Computed values

tetragonal MoTa2Cd (P4/mmm) / PBEsol / elastic constant C44: 95.46 GPa / Poisson's ratio (Hill average): 0.310 / longitudinal speed of sound in a polycrystal: 4.558 km/s / transverse speed of sound in a polycrystal: 2.391 km/s / elastic Debye temperature: 306.4 K
Nb3Mo3GaGe (R3) / PET-OMAD-S (machine-learned potential) / elastic constant C44: 98.29 GPa / Poisson's ratio (Hill average): 0.299 / longitudinal speed of sound in a polycrystal: 5.710 km/s / transverse speed of sound in a polycrystal: 3.060 km/s / elastic Debye temperature: 406.1 K
HfTaNbN3 (P3m1) / PET-OMat-S (machine-learned potential) / elastic constant C44: 160.4 GPa / Poisson's ratio (Hill average): 0.368 / longitudinal speed of sound in a polycrystal: 5.720 km/s / transverse speed of sound in a polycrystal: 2.610 km/s / elastic Debye temperature: 391.7 K
tetragonal Sn3In5 (P4/mmm) / PET-OMAD-S (machine-learned potential) (remark: doubtful: it relaxed to a cell whose proportions differ from the given one's by over 8%) / elastic constant C44: 16.10 GPa / Poisson's ratio (Hill average): 0.436 / longitudinal speed of sound in a polycrystal: 2.643 km/s / transverse speed of sound in a polycrystal: 0.887 km/s / elastic Debye temperature: 101.5 K
Y4Ag3In (P4/mmm) / PET-MAD-S 1.6 (machine-learned potential) / elastic constant C44: 33.52 GPa / Poisson's ratio (Hill average): 0.315 / longitudinal speed of sound in a polycrystal: 3.830 km/s / transverse speed of sound in a polycrystal: 1.992 km/s / elastic Debye temperature: 228.1 K
trigonal ZnCd5S5Te (P3m1) / Stillinger-Weber (force field) / elastic constant C44: 31.64 GPa / Poisson's ratio (Hill average): 0.273 / longitudinal speed of sound in a polycrystal: 4.782 km/s / transverse speed of sound in a polycrystal: 2.671 km/s / elastic Debye temperature: 302.0 K
Sr2PI (R-3m) / PET-OMat-S (machine-learned potential) / elastic constant C44: 15.03 GPa / Poisson's ratio (Hill average): 0.241 / longitudinal speed of sound in a polycrystal: 3.559 km/s / transverse speed of sound in a polycrystal: 2.079 km/s / elastic Debye temperature: 209.4 K
hexagonal CoCuGe (P-62m) / PET-OMat-S (machine-learned potential) / elastic constant C44: 67.86 GPa / Poisson's ratio (Hill average): 0.362 / longitudinal speed of sound in a polycrystal: 4.906 km/s / transverse speed of sound in a polycrystal: 2.281 km/s / elastic Debye temperature: 327.3 K